Calculated properties

Task: estimate the r²SCAN result for the Cu_Pd defect in PdMnO4 (space group P21/c) (1 in 6) (remark: doubtful: the moment doesn't fit the electron count, so bands are partly filled on this k-mesh).
Answer: net spin magnetization integrated over the cell 2.734 μ_B and maximum spin magnetic moment on a single atom 2.493 μ_B

Q: What does HSE give for the neutral V_La defect in RhIr4La2Ge3 (space group P-4m2) (30-atom cell, from the pure elements) (remark: doubtful: it includes the strain energy of another functional's geometry)?
A: The ΔEf is 5.26 eV.

Q: What does r²SCAN give for the neutral O_i defect in Pt3RhBa8 (space group R-3m) (24-atom cell, from the pure elements)?
A: The ΔEf is -4.02 eV.

Task: estimate the GGA-PBEsol result for the ZnMnF4 (010) surface (space group P21/c) (7.2 Å film) (remark: not the ground state).
Answer: magnetic moment 0.83 Bohr magnetons per atom

Task: estimate the r²SCAN result for In3Ga5Al2P6As4 (space group C2).
Answer: electron effective mass m* 0.12 m_e

Task: estimate the LDA result for NiSiP2 (space group P3m1).
Answer: density of states N(E) averaged over approximately EF ± 0.4 eV 0.356 states/eV per atom

Q: What does GGA-PBEsol give for the Ni_Ag defect in AgPdSrBa (space group F-43m) (1 in 8)?
A: The density of states N(E) averaged over approximately EF ± 0.4 eV is 0.483 states/eV per atom.

Q: What does DD-RSH-CAM give for RbSbS2 (space group P-1)?
A: The calculated widest band gap in the vicinity of the Fermi level is 3.251 eV and the calculated energy separation between the highest filled and lowest empty states is 3.251 eV.

Task: estimate the HSE12 result for the neutral V_Te defect (site 2 of 2) in PtHf3S4Te4 (space group P2/m) (24-atom cell) (remark: doubtful: the average over energy may be far from the value at the Fermi level itself, and can even change the other way).
Answer: density of states N(E) averaged over approximately EF ± 0.4 eV 0.194 states/eV per atom

Q: What does HSE give for the neutral H_i defect in SnHfMg4O8 (space group F-43m) (28-atom cell)?
A: The calculated widest band gap in the vicinity of the Fermi level is 3.663 eV and the calculated energy separation between the highest filled and lowest empty states is 0.000 eV.

Q: What does GGA-PBEsol give for ordered BaSi0.5Ge1.5 (space group Imm2)?
A: The E_form is -0.48 eV per atom.

Q: What does GGA-PBEsol give for AlGa8Pd6 (space group R-3)?
A: The density of states N(E) averaged over approximately EF ± 0.4 eV is 0.252 states/eV per atom.